## LiO8 (R-3m)
r2SCAN results
volume per atom: 12.1 A^3/atom

## VI2·2H2O (P-1)
r2SCAN+U+rVV10 results
modulus of the oxygen nuclear quadrupole coupling e²Qq/h: 9.47 MHz
max. NQR freq. (O): 2.65 MHz
principal EFG component Vzz at the I site: -13.5 ×10²¹ V/m²
quadrupole asymmetry parameter for iodine: 0.30
modulus of the iodine nuclear quadrupole coupling e²Qq/h: 225 MHz
max. NQR freq. (I): 66.2 MHz

## SrMg14NiO16 (strontium magnesium nickel oxide) (P4/mmm)
r2SCAN+U results
energy offset ΔE to the next same-spin valence band: 0.69 eV

## intermetallic LaNiRu (Imma)
r2SCAN results
elastic constant C44: 46.0 GPa
elastic constant C55: 35.4 GPa
elastic constant C66: 25.0 GPa

## K3YTh2S6 (C2/m)
r2SCAN+rVV10 results
theoretical band gap in the presence of spin-orbit coupling: 0.00 eV

## BaCaCo2Fe2O7 (P1)
r2SCAN+U results
elastic constant C11: 158 GPa
elastic constant C12: 88.8 GPa
elastic constant C13: 70.8 GPa
elastic constant C22: 164 GPa
elastic constant C23: 70.3 GPa
elastic constant C33: 141 GPa

## Sc3N2 (scandium nitride) (R-3m)
r2SCAN results
minimum Sc–N interatomic distance: 2.18 Å

## ordered K0.5Na0.5TlO (Cm)
r2SCAN + spin-orbit coupling results
valence-band spin splitting Δv: 6 meV
SOC-induced conduction-band spin splitting: 1 meV

## Ti3V2O9 (C2/c)
r2SCAN+U results
Néel temperature: 59 K
mean-field ordering temperature: 98 K
Weiss constant θ: 43 K
bandwidth of the spin-wave dispersion: 43 meV
maximum spin wave speed c_max: 6.3 km/s
magnon velocity (minimum): 3.6 km/s

## Sc2Pt2Al3Si (scandium platinum aluminum silicide) (Cm)
r2SCAN results
N(EF) with SOC: 0.25 per eV per atom
cohesive energy with SOC: 5.25 eV per atom

## AsKNiO4 (R-3)
r2SCAN+U results
minimum As–O interatomic distance: 1.67 Å
minimum Ni–O interatomic distance: 2.06 Å
minimum K–O interatomic distance: 2.64 Å

## Ba4Co6F19 (barium cobalt fluoride) (C2)
r2SCAN+U results
elastic constant C44: 26.9 GPa
elastic constant C55: 32.8 GPa
elastic constant C66: 28.0 GPa
elastic constant C15: -1.1 GPa
elastic constant C25: -1.1 GPa
elastic constant C35: -1.6 GPa